Formula & Symmetry & System & Functional & Remark & Result & experimental value \\
\hline
Sc5Co4Ni & P4/mmm & +2.4% uniaxial strain along [100] & DFT-PBEsol & - & density of states within about 0.2 eV of the Fermi level 0.529 states/eV per atom; spin polarisation near the Fermi level 23.87 %; largest spin moment on one atom 0.445 μB; energy relative to the unstrained cell 2.915 meV/atom; uniaxial stress, positive in tension 2.954 GPa & - \\
Zn4SSe3 & I-42m & -1% uniaxial strain along [001] & Stillinger-Weber (force field) & - & energy relative to the unstrained cell 0.485 meV/atom; uniaxial stress, positive in tension -0.694 GPa & - \\
ordered In0.75Ga0.25Te0.25Se0.25S0.5 & Cm, #8 & - & HSE06+D3(BJ) & - & hole mass (harmonic mean over directions) 0.273 m_e; shear modulus (Hill average) 18.04 GPa; Young's modulus (Hill average) 45.62 GPa; highest zone-centre vibration of the computed cell 321.5 cm⁻¹; energy of mixing from Ga4TeSeS2 and In4TeSeS2 in the Cm structure -0.482 meV/atom; Poisson's ratio (Hill average) 0.264 & - \\
AuTiZr2 & P4/mmm, #123 & at the lattice parameters of Zr2TiCu & DFT (r2SCAN) & - & mean distance to the nearest neighbour 2.932 Å; mean distance from the Au site to its 12 nearest neighbours 2.990 Å & - \\
Ga2STe2 & Imm2, #44 & at 6 gigapascals & HSE12 & - & computed band gap 1.87 eV & - \\
PtCoGeSi & Pmn21 & - & hybrid DFT (HSE06) & - & computed band gap 0.00 eV & - \\
zinc tin phosphide (ZnSnP2) & R3m, #160 & - & DFT-PBEsol & - & formation energy -0.14 eV/atom & ZnSnP2 (I-42d): formation enthalpy = -86.6 kJ/mol \\
Tl2MoNaF6 & Fm-3m, #225 & +1% (111) biaxial strain & PBEsol+DMFT & - & largest lasting moment of a d shell in the paramagnet 2.859 μB; largest instantaneous moment of a d shell 2.956 μB & - \\
Cu3CoPr2B4 & C222, #21 & - & hybrid DFT (HSE06) & - & density of states within about 0.4 eV of the Fermi level 0.369 states/eV per atom; spin polarisation near the Fermi level 19.17 %; largest spin moment on one atom 1.984 μB & - \\
C54 TiSi2 & Fddd & - & DFT-PBEsol & - & lowest optical phonon at the zone centre (negative if imaginary) 188.9 cm⁻¹ & - \\
ordered Ba0.5Sr0.5Ca2P2 & C2/m, #12 & - & PBE0 & - & volume 29.7 Å³/atom & - \\
HgZn3S3Se & R3m & - & DFT-PBEsol & - & electron effective mass 0.11 m_e & - \\
AlScGa6O12 & R-3, #148 & - & GFN1-xTB (tight binding) & - & shear modulus (Hill average) 28.50 GPa; Young's modulus (Hill average) 79.68 GPa; elastic constant C11 161.5 GPa; elastic constant C12 105.6 GPa; elastic constant C13 110.4 GPa; elastic constant C33 207.4 GPa & - \\
Al2P & P-3m1 & - & hybrid DFT (HSE06) & without LO-TO splitting & highest zone-center phonon 376 cm-1 & - \\
AlAg2Pd2 & I4/mmm, #139 & - & WC & without LO-TO splitting & highest zone-center phonon 328 cm-1 & - \\
WTi4 & I4/m, #87 & - & SevenNet-l3i5 (machine-learned potential) & without LO-TO splitting & highest zone-center phonon 192 cm-1 & - \\